Computed values

Calculations on I on Se's site in free-standing monolayer 2H-MoSe2 with HSE06 (remark: a further charge may be stable; a charge is only barely stable) yield a stable defect charge q (E_F = midgap) of 1 e, a most positive stable charge state of 1 e and a minimum stable defect charge q_min of -1 e.

With dielectric-dependent range-separated hybrid r2SCAN, we obtain for Hf adsorbed on free-standing single-layer h-BN (remark: a charge is only barely stable) a stable defect charge q (E_F = midgap) of 0.00 e, a most positive stable charge state of 2 e and a minimum stable defect charge q_min of -1 e.

With r2SCAN+rVV10, we obtain for the V-for-Mo substitution in freestanding monolayer 2H-MoS2 a stable defect charge q (E_F = midgap) of -1 e.

With dielectric-dependent range-separated hybrid r2SCAN, we obtain for free-standing 2H-WSe2 monolayer with W at the Se site a stable defect charge q (E_F = midgap) of 0.00 e, a most positive stable charge state of 1 e and a minimum stable defect charge q_min of -1 e.

With rev-vdW-DF2, we obtain for the Ga adatom defect in free-standing monolayer GaTe a stable defect charge q (E_F = midgap) of 1 e.

With HSE06, we obtain for B substitutional at the Se site of freestanding single-layer InSe a stable defect charge q (E_F = midgap) of 0.00 e, a most positive stable charge state of 1 e and a minimum stable defect charge q_min of -1 e.

With r2SCAN+rVV10, we obtain for Bi on S's site in free-standing monolayer 1T-HfS2 (remark: a further charge may be stable) a stable defect charge q (E_F = midgap) of 1 e.

Calculations on free-standing 2H-MoTe2 monolayer with Mo replacing one Te atom and a neighbouring Te atom missing from the same plane with rev-vdW-DF2 yield a stable defect charge q (E_F = midgap) of 0.00 e.

Calculations on a vacancy of S beside a vacancy of S in the same plane in free-standing monolayer GaS with HSE06 yield a stable defect charge q (E_F = midgap) of 0.00 e, a most positive stable charge state of 2 e and a minimum stable defect charge q_min of -2 e.

Calculations on C on S's site beside a vacancy of S in the same plane in free-standing monolayer 2H-WS2 with rev-vdW-DF2 yield a stable defect charge q (E_F = midgap) of 0.00 e.

With r2SCAN+rVV10, we obtain for the in-layer Pt interstitial defect in free-standing ML 1T-PtSe2 a stable defect charge q (E_F = midgap) of 0.00 e.

With HSE06, we obtain for O on an outer site of S in free-standing monolayer TiS3 a stable defect charge q (E_F = midgap) of 0.00 e and an only stable charge state q of 0.00 e.

With dielectric-dependent range-separated hybrid r2SCAN, we obtain for N substituting for S in free-standing monolayer 1T-SnS2 (remark: a further charge may be stable) a stable defect charge q (E_F = midgap) of 0.00 e, a most positive stable charge state of 2 e and a minimum stable defect charge q_min of -1 e.

With dielectric-dependent range-separated hybrid r2SCAN, we obtain for free-standing single layer of 1T-SnSe2 with one adsorbed tin atom a stable defect charge q (E_F = midgap) of 1 e, a most positive stable charge state of 2 e and a minimum stable defect charge q_min of 0.00 e.

Calculations on Cr on Zr's site in free-standing monolayer 1T-ZrS2 with rev-vdW-DF2 yield a stable defect charge q (E_F = midgap) of -1 e.